| compound | case | method | remark | result |
|---|---|---|---|---|
| Mn5Si3-type Zr5Si3 | - | RPBE//rev-vdW-DF2 | not checked against measurements | harmonic-level free energy change on formation from the elements at 200 °C -0.794 eV per atom; harmonic-level free energy change on formation from the elements at 300 °C -0.790 eV per atom; harmonic-level free energy change on formation from the elements at 400 °C -0.786 eV per atom |
| rhombohedral perovskite AlLaO3 | C_i diffusion, path: the lowest for long-range travel within one plane, charge +4 | HSE | rough, as the host's stress is far from linear; a rival form or path lies close; depends on the cell's size; not checked against measurements | ΔP_min, lowest principal value of the transition-state elastic dipole tensor less the orientational average of the ground-state one (P > 0 for expansion) -12.6 eV; intermediate principal value of the saddle-point elastic dipole tensor relative to the orientation-averaged ground state (positive = expansive) 2.5 eV; largest eigenvalue of ΔP_ij = P_ij(saddle) − ⟨P_ij(ground state)⟩ averaged over orientations (positive for lattice expansion) 24.6 eV |
| InGaZnO4 with an amorphous structure | In atom (bonded to 5 O; 2.91 Å from the defect) at interstitial H (charge -1; as a hydroxyl; nearest metals Zn at 2.4 Å, Ga at 2.6 Å, In at 2.6 Å, In at 2.9 Å and Zn at 3.2 Å) | LAK on r2SCAN geometries | such values missed their lab check, which had only other elements; a learned potential made the glass; it may ionize in a larger cell; metals trap two of the electrons, and in HSE06 such forms are almost never as stable as charge +1; includes a lasting rearrangement of the glass | indium-115 quadrupolar coupling C_Q 256 MHz |
| gas-phase reaction SnEt3 → SnEt2 + Et | - | PBE0-D3(BJ) | - | bond dissociation energy at 298 K (as an enthalpy) 152.8 kJ/mol; reaction entropy change at 298 K, 1 bar 181 J/(mol K) |
| amorphous Ta2O5 with 4.7 OH per nm² | reaction O-H* + MoCl5 → O-MoCl4* + HCl at a full inhibitor layer of butanethiol (bound by BuSH + OH* → C4H9S* + H2O; 3.1 per nm²), less one molecule per cell,, 1.27 nm² cell, gas at 10 Pa | transition-state theory on HSE06-D3(BJ)//r2SCAN+rVV10 | not checked against measurements; from a constrained structure, not a true saddle; one patch of a glass that a learned potential made; the products lie above the transition state; the slab has a lower form; with estimated vibrations | log10 of the net rate per site in s⁻¹ at 250 °C, ignoring competing reactions 4.1; log10 of the net rate per site in s⁻¹ at 400 °C, ignoring competing reactions 4.1; log10 of the net rate per site in s⁻¹ at 550 °C, ignoring competing reactions 4.0 |
| gas-phase reaction Ti(NMe2)2(OiPr)2 → Ti(NMe2)(OiPr)2 + NMe2 | - | a collision-limit estimate on r2SCAN-D4//PBE0-D3(BJ) | not checked against measurements | upper bound on log10(k∞/s⁻¹) at 200 °C -13.0; upper bound on log10(k∞/s⁻¹) at 300 °C -7.2; upper bound on log10(k∞/s⁻¹) at 400 °C -3.1 |
| amorphous HfO2 with 6.7×10¹⁴ OH/cm² | tetrakis(dimethylamido)hafnium adsorbed on a full inhibitor layer of benzenethiol (bound by PhSH + OH* → C6H5S* + H2O; 4.2 per nm²), less one molecule per cell,, slab cell with a surface area of 1.19 nm² | transition-state theory on ωB97M-V//r2SCAN+rVV10 | not checked against measurements; one patch of a glass that a learned potential made; with estimated vibrations | Arrhenius desorption activation energy of the intact molecule at 250 °C 0.95 eV; lg(k_des/s⁻¹), molecular desorption, T = 150 °C 7.7; lg(k_des/s⁻¹), molecular desorption, T = 250 °C 9.9; lg(k_des/s⁻¹), molecular desorption, T = 350 °C 11.4 |
| amorphous In-Ga-Zn oxide (In:Ga:Zn = 1:3:6) | Ga atom (bonded to 4 O; 3.67 Å from the defect) at an O vacancy (charge +2; the missing O was bonded to 1 Ga and 2 Zn; nearest metals Ga at 1.8 Å, Zn at 2.6 Å, Zn at 3.0 Å, Zn at 3.3 Å and Zn at 3.5 Å) | LAK on r2SCAN geometries | such values missed their lab check; a learned potential made the glass; includes a lasting rearrangement of the glass | ⁷¹Ga NMR quadrupolar coupling parameter C_Q -11.1 MHz |